Calculated properties

Task: estimate the PBE+D3(BJ) result for Mo₂Nb₂SSe₇ (P3m1, #156) (+1% biaxial strain in the (0001) plane).
Answer: E(ε) − E(0) 2.398 meV/atom and average in-plane stress (σxx + σyy)/2 (tensile > 0) 2.017 GPa

Q: What does PET-MAD-S 1.6 (machine-learned potential) give for AuGaSc (P6₃mc, #186) (-1.6% biaxial strain in the (0001) plane)?
A: The E(ε) − E(0) is 5.829 meV/atom and the average in-plane stress (σxx + σyy)/2 (tensile > 0) is -3.209 GPa.

Q: What does PET-MAD-S 1.6 (machine-learned potential) give for a sheet of GeTe (+1.5% biaxial strain in its plane) (remark: doubtful: it relaxed to a cell whose proportions differ from the given one's by over 8%)?
A: The E(ε) − E(0) is 2.761 meV/atom and the mean in-plane stress (σxx + σyy)/2 (negative in compression) is 0.593 N/m.

Q: What does SevenNet-0+D3(BJ) (machine-learned potential) give for GaInO₆Sc₂ (Cm, #8) (+1.2% biaxial strain in the (001) plane)?
A: The E(ε) − E(0) is 2.020 meV/atom and the average in-plane stress (σxx + σyy)/2 (tensile > 0) is 2.231 GPa.

Task: estimate the EAM (force field) result for CoNiAl2 (P4/mmm) (-3.6% biaxial strain in the (110) plane).
Answer: E(ε) − E(0) -21.07 meV/atom and average in-plane stress (σxx + σyy)/2 (tensile > 0) 5.410 GPa

Task: estimate the GGA-PBEsol result for InO₃Sc (P6₃/mmc, #194) (-1% biaxial strain in the (0001) plane).
Answer: E(ε) − E(0) 3.161 meV/atom and average in-plane stress (σxx + σyy)/2 (tensile > 0) -3.887 GPa

Task: estimate the GGA-PBEsol result for ordered InP₀.₁₂₅As₀.₈₇₅ (I-42m, #121) (+1.5% biaxial strain in the (110) plane, other dimensions held).
Answer: E(ε) − E(0) 4.660 meV/atom and average in-plane stress (σxx + σyy)/2 (tensile > 0) 1.883 GPa

Task: estimate the PET-MAD-S 1.6+D3(BJ) (machine-learned potential) result for ordered InP₀.₄Sb₀.₆ (R3m, #160) (-0.75% biaxial strain in the (11-20) plane).
Answer: E(ε) − E(0) 1.029 meV/atom and average in-plane stress (σxx + σyy)/2 (tensile > 0) -0.727 GPa

Task: estimate the revTPSS result for hexagonal perovskite Cl₃CsMg (-1.5% biaxial strain in the (0001) plane).
Answer: E(ε) − E(0) 1.622 meV/atom and average in-plane stress (σxx + σyy)/2 (tensile > 0) -0.505 GPa

Q: What does PET-MAD-S 1.6 (machine-learned potential) give for ordered Mg₀.₅Cd₀.₅Te (P3m1, #156) (+1.5% biaxial strain in the (0001) plane, other dimensions held)?
A: The E(ε) − E(0) is 4.038 meV/atom and the average in-plane stress (σxx + σyy)/2 (tensile > 0) is 1.222 GPa.

Q: What does GGA-PBEsol give for AsGaInP (P3m1, #156) (-0.5% biaxial strain in the (11-20) plane)?
A: The E(ε) − E(0) is 0.552 meV/atom and the average in-plane stress (σxx + σyy)/2 (tensile > 0) is -0.683 GPa.

Task: estimate the GGA-PBEsol result for Pb3Ti2SnO9 (P4mm) (+2% biaxial strain in the (100) plane).
Answer: E(ε) − E(0) 4.778 meV/atom and average in-plane stress (σxx + σyy)/2 (tensile > 0) 3.063 GPa